Simulation summary

optB88-vdW//rev-vdW-DF2 gives Al(N(CH3)2)F2(ads) on RhAl(110) terminated by a mixed Al/Rh layer (remark: the same calculation in rev-vdW-DF2 missed its lab check) an adsorbate binding energy (negative = attractive) of -2.51 eV and a formation energy referenced to solid Al and gas-phase CH4, NH3, HF and H2 of -3.85 eV.

LAK on r2SCAN geometries predicts that an In atom (bonded to 6 O; 2.88 Å from the defect) at interstitial H (charge -1; as H on metal; nearest metals In at 1.9 Å, In at 2.3 Å, In at 2.9 Å, Ga at 3.1 Å and Ga at 3.4 Å) in amorphous multicomponent oxide with In, Ga and Zn cations in a mole ratio of 10:1:1 (remark: such values missed their lab check, which had only other elements; a learned potential made the glass; usually not the lowest form at this charge) has a ¹¹⁵In nuclear quadrupole coupling constant (C_Q) of 207 MHz.

RPBE//PBE0-D3(BJ) predicts that the gas-phase reaction Al(C2H5)3 → Al(C2H5)2(CH2) + CH3 (remark: not checked against measurements) has a reaction enthalpy at 298 K of 307.3 kJ/mol.

scalar-relativistic ωB97M-V predicts that an isolated neutral Li–As atom pair (lowest state found, E(AB) − E(A) − E(B)) (remark: not checked against measurements) has an interaction energy ΔE_int at 1.4 Å of 4.848 eV, an interaction energy ΔE_int at 1.5 Å of 3.252 eV, an interaction energy ΔE_int at 1.6 Å of 1.771 eV, an interaction energy ΔE_int at 1.8 Å of 0.003 eV and an interaction energy ΔE_int at 2 Å of -1.162 eV.

CCSD(T)//ωB97X-D3(BJ) predicts that the gas-phase dissociative electron attachment e⁻ + ScCl2I → ScCl2⁻ + I (remark: not checked against measurements; spin-contaminated) has a 0 K thermochemical limit for the reaction of 2.17 eV.

scalar-relativistic r2SCAN predicts that an isolated pair of neutral C and In atoms (lowest electronic state found, head-on collision, by centre-of-mass energy) (remark: not checked against measurements) has an apsis of the collision at 1 eV of 1.602 Å, an apsis of the collision at 3 eV of 1.507 Å, an apsis of the collision at 10 eV of 1.327 Å, an apsis of the collision at 30 eV of 1.104 Å, an apsis of the collision at 100 eV of 0.841 Å and an apsis of the collision at 300 eV of 0.630 Å.

rev-vdW-DF2 predicts that WH2Cp adsorbed on W(110) has a minimum W-W bond length between adsorbate and surface of 2.61 Å, a d_min(H–W), adsorbate H to surface W of 1.89 Å, a maximum W-C bond length within the adsorbate of 2.37 Å, a maximum C-C bond length within the adsorbate of 1.43 Å and a maximum W-H bond length within the adsorbate of 1.81 Å.

r2SCAN+rVV10 predicts that a surface Mo atom (bonded to 10 Mo, and to Hf of the adsorbate; 0.1 Å below the adsorbate-free surface's top heavy atom) beside intact adsorbed HfF4 on bare Mo(110) (coverage 0.89 per nm²) has a smallest bonded Mo–Mo distance of 2.61 Å, an upper end of the Mo–Mo bond-length range of 3.26 Å and a Mo–Hf(ads) bond length of 2.80 Å.

r2SCAN+rVV10 gives a ferroelectric Pca2_1 Hf0.5Zr0.5O2(001) film sandwiched between Mo(110) electrodes under short-circuit conditions (8 cation planes thick, ordered alloy, bcc Mo strained to fit the film, abrupt single-domain model, polarization counted from cubic fluorite, with La in place of all the outermost cations and 1/2 O removed for each outermost cation at its top interface, polarized away from the top interface, at the interface that the polarization points toward) (remark: not checked against measurements; the film reconstructed here) a density of atomic contacts across the interface between film-side Hf and electrode-side Mo of 13.9 per nm², a d_min(Hf_film–Mo_electrode) of 2.81 Å and an interatomic distance averaged over Hf(film)···Mo(electrode) contacts of 3.27 Å.

r2SCAN+rVV10 gives the reaction O-H* + SnMe(NMe2)3 → O-SnMe(NMe2)2* + HNMe2 (first ligand exchange) on hydroxylated β-Ga2O3(010), with 5.8 terminal OH and 5.8 bridging OH per nm² (1.37 nm² cell) a Sn-O bond length of the newly formed bond in the product of 2.26 Å.

PBEsol + dilute-defect thermodynamics predicts that Ru2Si (No. 62) (0.2 at% Si above stoichiometry) (remark: the same calculation in r2SCAN missed its lab check on diffusion in compounds; a lower path may exist) has an effective activation energy for diffusion along b via the Ru antisite-vacancy pair at 300 °C (formation + migration) of 8.76 eV, an effective activation energy for diffusion along b via the Si antisite-vacancy pair at 300 °C (formation + migration) of 2.50 eV, an effective diffusion activation energy parallel to b at 300 °C, divacancy mechanism, including formation and migration terms of 6.08 eV and a Q_eff for Si interstitial-mediated diffusion, ∥ b, 300 °C (E_f + E_m) of 3.28 eV.

PBEsol on rescaled r2SCAN geometries gives a free-standing 1.24 nm thick (111) film of nickel disilicide (NiSi2) (No. 225) (12-atomic-layer slab, Si-terminated on both sides, unrelaxed spacing of 0.78 Å to the subsurface Ni layer, ordered H adlayer of 8 atoms/nm² on the top surface) (remark: not checked against measurements) a hydrogen adsorption energy ΔE_ads per adatom (referenced to ½ H2, negative if favorable, without zero-point correction) of -0.31 eV.

binary-encounter-Bethe (BEB) theory on Hartree-Fock orbitals with an ωB97M-V threshold predicts that gaseous Sb(NMe2)3 (name: tris(dimethylamido)antimony) (remark: not checked against measurements) has a maximum total electron-impact ionization cross section of 27.5 Å² and an incident electron energy at maximum ionization cross section of 74 eV.

DFT-LDA predicts that perovskite-type SrHfO3 co-doped on the Hf sublattice with 1 Al and 1 Nb per 8 formula units (most stable configuration found, fully relaxed, P-1 symmetry, pseudocubic a ≤ b ≤ c) (remark: the same calculation in r2SCAN+rVV10 missed its lab check) has a wavenumber of the soft transverse optical phonon polarised along a of 63 cm-1, a frequency of the b-polarised soft phonon of 63 cm-1, a soft-mode frequency along the c axis of 63 cm-1, a soft-mode fraction of the ionic dielectric constant along a of 0.14, a relative contribution of the soft mode to the lattice dielectric constant along b of 0.32 and a soft-mode dielectric strength normalised to the sum over all polar phonons (E ∥ c) of 0.16.

LAK + Boltzmann transport with a constant mean free path predicts that CuTiSi (No. 62) (relaxed using the r2SCAN functional, b the shortest axis and c the longest) (remark: the same calculation in r2SCAN missed its lab check) has an apparent Hall density at T = 295 K based on the magnitude of the average R_H of 2.12 ×10²² cm⁻³ and a μ_Hall/ℓ (T = 295 K, MFP ℓ in nm) of 1.59 cm²/(V s).

hybrid DFT (HSE06) gives a Zr_Zn center in wurtzite zinc monoxide (No. 186) (ground-state structure at each charge state q) (remark: not checked against measurements) a V_rel (q = +2, E_F = VBM) of 12.5 Å³, a relaxation volume ΔV_rel of the +2 charge state, Fermi energy at the conduction band edge of 17.7 Å³, a change in formation energy per unit tensile biaxial strain in the (001) plane for charge state +2 with the Fermi level at the valence band maximum of -190 meV/% and a formation energy change per unit tensile strain under [100] uniaxial stress, q = +2, E_F at the valence band maximum of -54 meV/%.